Computed values

We ran r2SCAN+rVV10 on the reaction PH3(g) + H* → PH2* + H2(g) (exchange with a surface group; the two bonds swap partners) at a surface Si atom at a step's edge on H-covered Si(001)-2×1 with unrebonded SB steps (4.73 nm² cell) and found that its ΔZPE‡ (transition state minus adsorbed state) is -0.06 eV, its change in the transition-state energy on including ZPE, versus separated reactants is -0.03 eV, its ΔZPE_ads before reaction is 0.03 eV and its zero-point energy correction to the reaction energy from the separated reactants to the separated products is -0.09 eV. When the reaction Mg-O-H* + HfCl4 → Mg-O-HfCl3* + HCl (next cycle's ligand exchange; following O-H* + MgCp2 → O-Mg(C5H5)* + CpH and then O-Mg(C5H5)* + H2O → O-Mg(OH)* + CpH; the grafted Mg is bonded to two O and one OH of the surface) on SiO₂(101) surface (α-cristobalite) bearing 4.9 OH/nm² as single silanols (1.63 nm² surface cell) is calculated with r2SCAN+rVV10 (remark: other bonds change too; the reference surface relaxed to a lower form), the ΔZPE‡ (transition state minus adsorbed state) is -0.10 eV, the change in the transition-state energy on including ZPE, versus separated reactants is -0.14 eV, the ΔZPE_ads before reaction is -0.05 eV and the zero-point energy correction to the reaction energy from the separated reactants to the separated products is -0.19 eV.